Calculated properties

According to ωB97X-D3(BJ), the transition state of the gas-phase ligand exchange NbH3Cp2 + Zn(C2H5)2 → NbH2(C2H5)Cp2 + ZnH(C2H5) (on the singlet surface) has a breaking Nb–H bond length of 1.80 angstrom, a MBO(Nb–H) for the breaking bond of 0.65, a breaking Zn–C bond length of 2.05 angstrom, a MBO(Zn–C) for the breaking bond of 0.80, a bond-forming Nb···C distance of 3.09 angstrom and a MBO of the forming Nb–C bond of 0.16.